Computed values

BaSrTiSnO6 [Pmmm] | GGA-PBE (remark: doubtful: it includes the strain energy of another functional's geometry) | energy of mixing from Ba2TiSnO6 and Sr2TiSnO6 in the P4/mmm structure: 2.334 meV/atom